compound; case; functional; remark; E_B(Si 2p) − ⟨E_B⟩(Si 2p inside defect-free 4H-SiC) [eV]
SiO2 on a 4H-SiC(1-100) substrate; "Si atom (bonded to 4 C at 1.86 to 1.89 Å; 2.6 Å from the defect's centre; 4.7 Å into the 4H-SiC from the interface) at interstitial H (charge +1; 2.9 Å into the 4H-SiC from the interface) in a stack"; HSE06 ΔSCF; "atoms' shifts narrowly missed their lab check; one small model of the interface; the frozen core made Si's shifts 12% too large in test molecules"; 0.43